{"compound": "Mn4Cu2Ga2N", "space_group": "P4/mmm", "method": "r2SCAN", "remark": "metallic, and in good metals electrons carry most of the heat", "bulk-to-shear modulus ratio": 1.75, "speed of longitudinal sound waves [km s⁻¹]": 4.98, "v_t [km s⁻¹]": 2.84, "mean acoustic wave velocity [km s⁻¹]": 3.15, "characteristic Debye temperature Θ [K]": 401, "theoretical minimum κ_L [W m-1 K-1]": 1.1}
{"compound": "YAg2SbS4", "space_group": "P2/m", "method": "r2SCAN", "bulk-to-shear modulus ratio": 3.65, "speed of longitudinal sound waves [km s⁻¹]": 4.18, "v_t [km s⁻¹]": 1.87, "mean acoustic wave velocity [km s⁻¹]": 2.11, "characteristic Debye temperature Θ [K]": 227, "theoretical minimum κ_L [W m-1 K-1]": 0.57}
{"compound": "Ba2Cu(BO3)2", "space_group": "C2/m", "method": "r2SCAN", "bulk-to-shear modulus ratio": 2.57, "speed of longitudinal sound waves [km s⁻¹]": 4.69, "v_t [km s⁻¹]": 2.38, "mean acoustic wave velocity [km s⁻¹]": 2.66, "characteristic Debye temperature Θ [K]": 332, "theoretical minimum κ_L [W m-1 K-1]": 0.92}
{"compound": "Ti3Nb3B4", "space_group": "Amm2", "method": "r2SCAN", "remark": "metallic, and in good metals electrons carry most of the heat", "bulk-to-shear modulus ratio": 1.45, "speed of longitudinal sound waves [km s⁻¹]": 8.04, "v_t [km s⁻¹]": 4.82, "mean acoustic wave velocity [km s⁻¹]": 5.34, "characteristic Debye temperature Θ [K]": 691, "theoretical minimum κ_L [W m-1 K-1]": 1.9}